Computed values

1. F₃NaNi [Pm3̄m], on the lattice of NiHgF3: DFT (PBEsol) (remark: doubtful) Debye temperature derived from elastic moduli 389.9 K
2. O₆SnTi₂ [C2]: DFT (PBEsol) (remark: doubtful) directional harmonic mean hole mass ⟨1/m_h*⟩⁻¹ 4.787 m_e